Simulation summary

transfer of one hydrogen atom from NH₃* to the surface, leaving NH₂*, on Ir(211) initially covered with 1.6 EtCp groups/nm², 1.82 nm² cell; optB88-vdW//rev-vdW-DF2 (remark: the same calculation in rev-vdW-DF2 missed its lab check on clean surfaces' barriers; any barrier to entering the layer is left out); saddle-point energy with respect to the gaseous reactant -0.20 eV
reaction TiCp(NH)Cl3* + H* → TiCp(NH)Cl2* + HCl* on N/Ti-terminated TiN(100); optB88-vdW//rev-vdW-DF2 (remark: the same calculation in rev-vdW-DF2 missed its lab check; a reactant or product has no intact minimum); reaction barrier referenced to the separately adsorbed reactants 1.84 eV
alpha-cristobalite SiO₂ (101) surface carrying 4.9 × 10¹⁴ single silanols/cm², band of the Si-O stretch of OH bonded to Si (mixed with the motion of the slab's own bonds; the higher in wavenumber of 2 such; one mode per cell) at the reacting site before the step O-HfCl3* + H2O2 → O-HfCl2(OOH)* + HCl (earlier: HfCl4 binds at O-H and loses Cl as HCl), 1.6 nm² cell; DFT (PBEsol) (remark: such values missed their lab check in r2SCAN+rVV10); ω_harm 975 cm-1
non-crystalline In-Ga oxide of metal composition In:Ga = 1:5, O atom (bonded to 1 In and 2 Ga; 3.61 Å from the defect) at an O vacancy (charge 0; the missing O was bonded to 3 Ga; nearest metals Ga at 1.9 Å, Ga at 2.2 Å, Ga at 2.4 Å, Ga at 2.6 Å and Ga at 3.9 Å); r2SCAN meta-GGA (remark: such values missed their lab check; a learned potential made the glass); ¹⁷O quadrupole coupling constant (C_Q) 4.41 MHz; electric field gradient asymmetry parameter 0.20
non-crystalline Ga-Zn oxide of metal composition Ga:Zn = 5:1, O atom (bonded to 3 Ga at 1.86 to 1.99 Å), defect-free, quenched sample 6; LAK on r2SCAN geometries (remark: such values missed their lab check; a learned potential made the glass); ¹⁷O quadrupole coupling constant (C_Q) 5.79 MHz
N1 Ti2 (P4₂/mnm, #136), I bound to the N vacancy, I next to 8 Ti and 3 N, host Ti displaced off the lattice sites, including the vacancy's formation, I taken from HI with release of H2, removed N referred to the pure element; PBEsol on rescaled r2SCAN geometries (remark: not checked against measurements); heat of solution without zero-point correction 9.73 eV; ZPE-corrected solution energy (ZPE from r2SCAN) 9.76 eV
amorphous Zn2SiO4, reaction Zn-O + H2 → Zn-H + H-O of one molecule with one Zn-O bond, lowest found in a search over such bonds; rev-vdW-DF2 on r2SCAN+rVV10 geometries (remark: the same calculation in r2SCAN+rVV10 missed its lab check on reaction energies; a learned potential made the glass; the search is unsure in glasses with a metal; reducing the cations instead may be far more favourable); ΔrE relative to the infinitely separated molecule and glass, negative if exoergic -0.64 eV
otherwise unpassivated InSb(110) surface, reaction CH3* → CH3(g) (desorption of a radical) at a surface In atom, a neighbouring Sb bears nothing, 1.80 nm² cell; rev-vdW-DF2//r2SCAN+rVV10 (remark: not checked against measurements); E_des 1.26 eV
diamond cubic Si (Fd-3m), Se on Si's site next to Sn on Si's site, charge +1, spin 1/2, about C3v symmetry, nucleus: Si with 4 Si at 2.35 to 2.36 Å, 8.15 Å from the atom with the most spin, mean of 3 alike; HSE06 hybrid DFT (remark: probably depends on the cell's size); net spin within the atom's Voronoi cell 0.003 electrons; s contribution to the site's PAW-sphere spin magnetisation 0.001 electrons; l = 1 component of the spin population in the atom's PAW sphere 0.001 electrons
beta-Ga₂O₃ (C2/m, #12), C substituting for O paired with interstitial H, on the O site with 3 Ga neighbours at a mean 1.91 Å, net spin 1 μB at charge +2 and 0 μB at charge +1, in a metastable form at charge +1; r2SCAN meta-GGA (remark: it has rearranged away from the named sites; one charge is never the lowest (negative U); the host also self-traps holes; such energies were too low in their lab check); vertical photoionisation energy for hole release from charge state +2 2.92 eV
La-substituted Pbca ZrO₂ (antipolar orthorhombic), La/(all cations) = 6.25%, compensating O vacancy site fraction = 1.56%, clamped to the polar phase's (111) plane at +2% biaxial strain, in its own lowest orientation, one quasi-random Zr30La2O63 cell; r2SCAN+rVV10; crystal volume per cation-sublattice site 35.06 Å³; (σxx + σyy)/2 with z along the plane normal, tensile positive 6.2 GPa
non-crystalline In-Zn oxide of metal composition In:Zn = 2:1, H atom (of a hydroxyl; nearest O at 0.986 and 1.79 Å; its O has In at 2.17 Å (which has 6 O), In at 2.23 Å (6 O)) at interstitial H (charge -1; as a hydroxyl; nearest metals Zn at 2.5 Å, In at 2.6 Å, In at 2.6 Å, Zn at 2.7 Å and In at 2.9 Å); r2SCAN meta-GGA (remark: such values missed their lab check, which had only other elements; a learned potential made the glass; it may ionize in a larger cell; metals trap two of the electrons, and in HSE06 such forms are almost never as stable as charge +1; includes a lasting rearrangement of the glass); nuclear quadrupole coupling constant C_Q of ²H 0.228 MHz; electric field gradient asymmetry parameter 0.05